Calculated properties

With r²SCAN+rVV10, we obtain for BaNi₂O₆Sr [P6̄m2] a theoretical E_gap of 1.64 eV.
Calculations on the (100) surface of VZnGa2 [I-4m2] (7.3 Å film) with DFT-PBEsol (remark: doubtful: the cells may be in different spin or electronic states, so their differences needn't come from the stated change) yield a specific surface energy of 1.95 J/m2.
With PBEsol+DMFT, we obtain for CoHfSi [Pnma] a maximum PM-phase persistent d-shell moment of 0.162 μB, a largest instantaneous d-shell magnetic moment of 1.405 μB and a mass enhancement m*/m of 1.213.
Calculations on the neutral V_In defect (site 1 of 3) in AlIn₆N₈Sc [C2/m] (supercell size: 32 atoms) with DFT-HSE06 yield a theoretical maximum gap around the Fermi energy of 0.520 eV, a theoretical E_gap (HOMO-LUMO) of 0.000 eV, a total spin magnetic moment of the cell of 3 μB and a maximum site-projected spin moment of 0.503 μB.
With r²SCAN+SOC, we obtain for the neutral Bᵢ defect in Al₂Mo₂Ti [P4/mbm] (supercell size: 30 atoms) a DOS near E_F (about ±0.4 eV) of 0.447 states/eV per atom.
Calculations on vacancy-ordered double perovskite cesium tellurium iodide with DFT-HSE06 yield a theoretical maximum gap around the Fermi energy of 2.116 eV and a theoretical E_gap (HOMO-LUMO) of 2.116 eV. Experimentally, it has an optical gap of 1.59 eV (approximate, UV-visible diffuse reflectance).
Calculations on RuIr3 [P4/mmm] with DFT-HSE06 yield a DOS near E_F (about ±0.2 eV) of 0.717 states/eV per atom and a mean Fermi speed of 7.808 10⁵ m/s.
Calculations on the (100) surface of AgF₆FeK [C2] (5.9 Å thick) with DFT-PBEsol yield an electron affinity (EA) of 6.38 eV.
Calculations on In substituting for Mg in MgCdZn4O6 [Pm] (1 in 4) with PET-OMat-S+D3(BJ) (machine-learned potential) yield a substitutional energy of 2.79 eV.
Calculations on Al₃GeNbO₁₄SiSr₃ [P3] with MS2 yield a theoretical E_gap of 4.31 eV.
With DFT-r2SCAN, we obtain for the Cl_S defect (next to 3 Cd and 1 Mg) in CdMgSSe [Pm] (sublattice concentration 1/8) a substitutional energy of 1.01 eV.
Calculations on the (100) surface of CoCuNi₂ [I4/mmm] (7.0 Å thick) with mTASK yield a vacuum work function of 4.18 eV.
Calculations on Co₃Cu₆NiPt₂ [Cm] with DFT-r2SCAN yield a ρ of 11.46 g/cm^3, an average nearest-neighbour interatomic distance of 2.475 Å, an a of 5.252 Å, a lattice parameter b of 8.545 Å, a unit-cell edge length c of 6.632 Å and a β (conventional cell) of 101.4 deg.
With r²SCAN+SOC, we obtain for the Zr_Ta defect (site 1 of 2) in Nb₄Ta₃ [I4/mmm] (sublattice concentration 1/15) (remark: doubtful: it includes the strain energy of another functional's geometry) a substitutional energy of 0.40 eV.
Calculations on RhAgAuZn3 [I4/mmm] with r²SCAN+SOC yield an enthalpy of formation of -0.28 eV per atom.
Calculations on the (100) surface of YbVO4 [I41/amd] (3.5 Å film) with DFT-PBEsol (remark: 4f levels left out) yield an E_vac − E_VBM of 7.11 eV.